{"formula": "gaseous YH2", "case": "name: yttrium dihydride", "xc": "ωB97X-D3(BJ)", "central atom–ligand distance d(Y–H) [Å]": 1.969, "θ_H-Y-H [deg]": 119}